Simulation summary

With DFT (r2SCAN), we obtain for ScY2 (space group R3m) a L* of 79, a colour parameter a* of 0.00, a color parameter b* of 2 and a chroma C* of 2.

With DFT (r2SCAN), we obtain for C5ScTa4 (space group R-3m) a L* of 67, a colour parameter a* of 8, a color parameter b* of 2 and a chroma C* of 8.